Calculated properties

| formula | space group | case | method | remark | result |
|---|---|---|---|---|---|
| dissociation of adsorbed Ti(NH)I4 into adsorbed Ti(NH)I3 and I on the N/Ti-terminated TiN(100) surface | - | - | r2SCAN+rVV10//rev-vdW-DF2 | this method puts whole depositions too far uphill | reaction energy relative to isolated adsorbed species, without coadsorbate interactions -1.24 eV |
| H-covered 4H-SiC(0001) | - | reaction AlCH3(g) + H* → AlH(CH3)* (insertion in a surface bond) at a surface Si atom, 0.98 nm² cell | ωB97M-V//r2SCAN+rVV10 with a CCSD(T) cluster correction | not checked against measurements | binding energy before reaction (negative if bound) -0.24 eV; reaction energy relative to the separated reactants -1.28 eV |
| amorphous In-Ga-Zn-O (In:Ga:Zn = 4:2:3) | - | Ga atom (bonded to 4 O; 2.49 Å from the defect) at interstitial H (charge -1; as H on metal; nearest metals Zn at 1.6 Å, Zn at 2.0 Å, Ga at 2.5 Å, In at 3.2 Å and In at 3.2 Å) | LAK on r2SCAN geometries | such values missed their lab check; a learned potential made the glass; usually not the lowest form at this charge | NQCC C_Q for Ga-71 -17.8 MHz |
| 2H-WSe2 | - | P(i) | HSE06 | a lower state may be missing; this method missed its lab check | highest thermodynamically stable charge state 0.00 e; lowest thermodynamically stable charge state -1 e |
| (101) symmetric tilt grain boundary about the [010] axis in θ-CuAl2, with Ru replacing Al | - | segregant areal density 4.34 nm^-2 | PBEsol + Landauer transport | the same calculation in r2SCAN missed its lab check on pure metals' clean boundaries; a lower structure of the clean boundary exists; may not be converged | increase in resistance-area product over the clean boundary 0.624 fΩ m²; AR 1.26 fΩ m²; average electron reflection coefficient 56.0 %; Landauer conductance per unit area 0.4443 ×10¹⁵ S/m² |
| a-SiO2 (4.1 OH/nm²) | - | reaction O-[C3H9Si]* + MoF6 → O-MoF5* + [C3H9Si]F at a full inhibitor layer of (dimethylamino)trimethylsilane (bound by SiMe3(NMe2) + H* → SiC3H9* + C2H7N; 2.8 per nm²), less one molecule per cell,, 1.45 nm² supercell, gas pressure 10 Pa | transition-state theory on HSE06-D3(BJ)//r2SCAN+rVV10 | not checked against measurements; an unconfirmed saddle; one patch of a glass that a learned potential made; the slab has a lower form; with estimated vibrations | log10 of the rate constant from the adsorbed state in s⁻¹ at 400 °C -2.5 |
| MoO2F adsorbed on O-precovered Mo(110) with 10.7 O atoms per nm² | - | 1.12 nm² surface supercell | rev-vdW-DF2 | this method missed its lab check on clean surfaces; the layer rearranges into a higher form than its reference, and a lower one may exist; the layer has a lower arrangement that the search missed | E_ads (negative if bound) -4.03 eV; ΔE_ads relative to the clean surface (positive = weaker adsorption) 1.28 eV |
| amorphous Ta2O5 with 4.7 OH per nm² | - | reaction O-H* + HfCp2Cl2 → O-Hf(C5H5)Cl2* + CpH (HfCp2Cl2 = dichlorobis(cyclopentadienyl)hafnium), 1.27 nm² cell, gas at 10 Pa | transition-state theory on HSE06-D3(BJ)//r2SCAN+rVV10 | r2SCAN+rVV10 missed its lab check on sticking probabilities; one patch of a glass that a learned potential made; the slab has a lower form; with estimated vibrations | log10 of the rate constant from the adsorbed state in s⁻¹ at 250 °C 0.3 |
| Ir | - | V(Ir)–Ru(Ir) center, at the lowest point of the migration energy curve | RPBE | a rival form or path lies close; the same calculation in PBEsol missed its lab check | lowest eigenvalue of the elastic dipole tensor (positive for lattice expansion) -13.0 eV; intermediate eigenvalue of the elastic dipole tensor (positive for lattice expansion) -13.0 eV; maximum eigenvalue of the elastic dipole tensor Pij (positive = expansive) -12.8 eV |
| AlN | - | V(N)–Zn(Al) center, minimum-energy configuration at every charge state | r2SCAN | not checked against measurements | minimum principal component of the elastic dipole tensor for q = 0 (positive = expansive) -0.8 eV; P2 (q = 0), elastic dipole tensor eigenvalue with P1 ≤ P2 ≤ P3 (positive for expansion) 1.2 eV; largest principal value of the elastic dipole tensor in charge state 0 (positive for lattice expansion) 2.1 eV |
| interstitial O in amorphous In-Zn oxide (In:Zn = 1:5) | - | at a site where it rests at charge 0 as a peroxide ion, with O bonded to Zn at 2.05 Å, In at 2.39 Å, and O bonded to Zn at 2.03 Å, Zn at 2.22 Å | HISS | a learned potential made the glass; not checked against measurements, and a related check on crystals missed; a single hole may be bound too weakly; one site in one model | E_CBM - E(1-/0) 0.15 eV; E_CBM - E(2-/1-) 1.47 eV; E(1-/0) - E_VBM 2.62 eV; E(2-/1-) - E_VBM 1.31 eV |
| amorphous InGaZnO4 | - | Ga atom (bonded to 4 O; 3.63 Å from the defect) at interstitial H (charge -1; as H on metal; nearest metals In at 1.7 Å, Ga at 1.9 Å, Ga at 2.9 Å, In at 3.4 Å and In at 3.5 Å) | HSE06 on r2SCAN geometries | such values missed their lab check; a learned potential made the glass; usually not the lowest form at this charge | NQCC C_Q for Ga-71 16.6 MHz |
| B in place of Si at the CoSi(001) (B20) / TiN(111) (Ti-terminated) coincidence interface | - | substitution at the most open Si site, coverage one solute per 1.15 nm², 6 and 15 surface cells matched, relative rotation 0°, TiN strained 1.5% and -2.4% | r2SCAN | not checked against measurements; an idealized interface, with no sites tried inside the TiN; the host has moments that may be an artifact; the interface was relaxed in a higher electronic state | E_seg relative to a substitutional site in bulk CoSi (negative if bound) -0.12 eV |
| the gas-phase dissociative ionization e⁻ + NbBr4 → NbBr3 + Br⁺ + 2 e⁻ | - | - | ωB97M-V//ωB97X-D3(BJ) | not checked against measurements | reaction threshold energy from thermochemistry at 0 K 15.03 eV |
| Si | - | O(i)–Te(Si) center, charge +1, Cs symmetry, atom: the defect's O, with 2 Si as neighbours | r2SCAN | - | Einstein wavenumber ν̃_E in the stiffest direction with the remaining atoms held fixed 1019 cm⁻¹; Einstein-oscillator wavenumber ν̃_E for one atom vibrating along its second-stiffest axis in an otherwise rigid lattice 217 cm⁻¹; single-atom vibrational frequency in the softest direction with all other atoms frozen 140 cm⁻¹ |
| amorphous oxide of In and Ga in the atomic ratio 1:5 | - | H atom (neighbours Ga at 1.65 Å (which has 4 O), In at 2.04 Å (5 O); nearest O at 2.53 and 2.54 Å) at an O vacancy holding one H (charge 0; as H on metal; the missing O was bonded to 1 In and 3 Ga; nearest metals Ga at 1.9 Å, Ga at 2.1 Å, In at 2.3 Å, Ga at 2.3 Å and In at 3.5 Å) | r2SCAN | not checked against measurements; a learned potential made the glass; it may ionize in a larger cell; this form is never the stable one in HSE06 | ¹H Fermi contact hyperfine coupling 55.4 MHz; principal value of A(¹H) with the smallest magnitude 52.2 MHz; principal hyperfine parameter Aii of ¹H (second largest in magnitude) 53.7 MHz; ¹H HFCC (largest-magnitude principal component) 60.4 MHz |
| gaseous BeI2⁺ | - | doublet, cation of: beryllium diiodide | ωB97X-D3(BJ) | - | Hirshfeld charge on Be 0.34 e; minimum Hirshfeld charge on a single I atom 0.11 e; highest q_Hirshfeld among the I atoms 0.55 e; Hirshfeld spin on Be 0.00; minimum Hirshfeld spin population on any I atom 0.11; highest I Hirshfeld spin population 0.89 |
| β-Si3N4(0001) with 6.0 × 10¹⁴ cm⁻² OH and 6.0 × 10¹⁴ cm⁻² NH | - | MoOF4 adsorbed, 1.50 nm² surface unit cell | rev-vdW-DF2//r2SCAN+rVV10 | not checked against measurements; includes a surface proton's move; the slab has a lower form | molecular adsorption energy, E(surface + molecule) − E(surface) − E(molecule) -0.94 eV |
| amorphous In-Ga-Zn-O (In:Ga:Zn = 4:1:1) | - | H atom (of a hydroxyl; nearest O at 0.972 and 2.37 Å; its O has Ga at 1.96 Å (which has 4 O), In at 2.28 Å (5 O), In at 2.35 Å (5 O)) at interstitial H (charge +1; as a hydroxyl; nearest metals Ga at 2.4 Å, In at 2.7 Å, In at 2.7 Å, Ga at 2.9 Å and Ga at 3.1 Å) | LAK on r2SCAN geometries | such values missed their lab check, which had only other elements; a learned potential made the glass | ²H QCC (C_Q) 0.283 MHz; ηQ 0.05 |
| Si2CN4 | Aea2 | Mg on Si's site | DD-RSH-CAM | - | photoluminescence linewidth at 300 K for recombination of a conduction-band electron with the defect in charge state -1 0.86 eV |
| amorphous oxide of In and Zn in the atomic ratio 1:1 | - | Zn atom (bonded to 4 O at 1.94 to 2.08 Å), pristine, quenched model 2 | r2SCAN | such values missed their lab check; a learned potential made the glass | ⁶⁷Zn NMR quadrupolar coupling parameter C_Q 21.8 MHz; ηQ 0.35 |
| gas-phase dissociation BEtCl2 → BCl2 + C2H5 | - | - | r2SCAN-D4//ωB97X-D3(BJ) | not checked against measurements | bond dissociation energy D_0 4.00 eV |
| PdF4 | Fdd2 | - | rev-vdW-DF2 | - | highest phonon wavenumber, LO-TO splitting not included 637 cm⁻¹; phonon zero-point energy 0.057 eV per atom; molar vibrational entropy at 298 K (per mole of formula units) 117.4 J/(mol K) |
| Ru(0001) + 4.0 Br nm⁻² (terrace) | - | etch step *RuBr + *Br → RuBr2(g) (the Ru is an adatom, and takes Br from the terrace), surface unit cell of 1.01 nm² | transition-state theory on RPBE//r2SCAN+rVV10 | not checked against measurements; a higher saddle may lie on the way; the products lie above the transition state | decimal logarithm of the rate constant for surmounting the barrier (s⁻¹) at T = 25 °C 4.7; decimal logarithm of the rate constant for surmounting the barrier (s⁻¹) at T = 250 °C 8.0; decimal logarithm of the rate constant for surmounting the barrier (s⁻¹) at T = 600 °C 9.7 |